Simulation summary

PbTiO3 (space group C2/c), nickel substitutional on titanium, reduced coordinates (0, 0.7, 0.25), position 4e
functional: HSE06
remark: further charges may be stable
charge-state transition level (2−/−) referenced to the VBM: 1.32 eV
charge-state transition level (2−/−) under the CBM: 2.53 eV
charge-state transition level (4−/2−) referenced to the VBM: 3.84 eV
charge-state transition level (4−/2−) under the CBM: 0.01 eV

Gd2W4O15 (space group P-1), (010) surface plane, O termination above O and W
functional: r2SCAN
change in distance of the outermost O atoms from the slab midplane on relaxation: 0.80 angstrom